hybrid DFT (HSE06) run on spinel cadmium indium sulfide finished: calculated VBM–CBM gap = 2.22 eV; vs experimental value: band gap 2.28 eV (300 K, indirect, absorption)